* KCaScF6 (P-6): DFT-r2SCAN (remark: doubtful) hole mass (harmonic mean over directions) 5.820 m_e
* BeCd4Se2Te3 (Cm): DFT-PBEsol theoretical smallest direct gap 0.609 eV
* BeAg2SnTeSe3 (P1): MACE-MPA-0 (machine-learned potential) volume 26.4 Å³/atom
* PdNb2S4TeSe (Cm): HSE06+D3(BJ) theoretical band gap 0.00 eV